First-principles data

* Tl2Cu2SnTe4 (Fmm2): strained cells' stresses (r2SCAN) longitudinal modulus, as AMSET was given it 50 GPa
* tetragonal Ga4SnSb2Te (I-42m): HSE06 least vertical distance from the electrons' band to the next, near its edge, in HSE06, up to 5 eV 0.12 eV
* RbAs (P212121): r2SCAN lattice thermal conductivity in its best direction at 300 K by the Boltzmann equation in r2SCAN 0.76 W/(m K)
* orthorhombic TaIr5 (Cmmm): r2SCAN+rVV10 volume 14.5 Å³ per atom
* tetragonal AgMg2GaSe4 (I-42m): AMSET without the carriers' screening of phonons (r2SCAN's bands fitted to HSE06's, with spin-orbit coupling) share of polar phonons in the pure crystal's scattering of holes at 900 K 94 %, ratio of the best axis's peak power factor with holes at 900 K by AMSET to the worst axis's at that doping 1.7, peak power factor with holes at 900 K by AMSET along the best axis 6.3 μW/(cm K²), conductivity with 10¹⁹ holes per cm³ at 900 K by AMSET 2 S/cm, mobility with 10¹⁹ holes per cm³ at 900 K by AMSET 1 cm²/(V s)
* triclinic SiAsS (P-1): r2SCAN+rVV10 formation energy -0.36 eV per atom
* monoclinic AgMgGaSe3 (Cc): an optimally tuned hybrid (PBE-based) tuned share of exact exchange at short range 34.7 %, spread of the Wannier function that it's tuned on 2.39 Å²
* KPd2Pb2 (C2/m): r2SCAN ratio of the second-greatest to the greatest of the three principal plasma energies 0.90, share of sunlight that a flat surface absorbs 44 %, transmittance of daylight through a film 10 nm thick 32 %, plasmonic quality −ε1/ε2 at 633 nm 0.31, reflectance at 633 nm 53 %, contrast of the reflectance between polarisations at 633 nm 17 points
* CuIn3Se5 (P1): HSE06 lattice thermal conductivity in its best direction at 300 K by the Boltzmann equation in HSE06 3.32 W/(m K)
* tetragonal MnPt12Sn3 (P4/mmm): r2SCAN bulk modulus 222 GPa
* orthorhombic Li3Ni4Cu (Pmna): r2SCAN bulk modulus 112 GPa
* brownmillerite-type Sr2In2O5: HSEsol magnetic moment 0.00 μB per atom